Computed values

PBEsol ΔSCF on r²SCAN+rVV10 geometries gives a surface Ni atom (bonded to 5 Si, and to Si of the adsorbate; level with the adsorbate-free surface's top heavy atom) beside reacted Si2H6 (split into H4Si2 (on Ni) and 2 × H (on Si)) on clean NiSi(010) slab (Miller indices referred to the Pnma cell with b shortest) (at a coverage of 0.89/nm²) (remark: its lab check passed, but had no case like this; the thin slab distorts; the surface is metastable, as it has a lower form; its calibration, in a metal, may not carry over; other products may be lower) a Ni 2p3/2 BE (vs. E_F, one-point calibration to experiment) of 853.26 eV.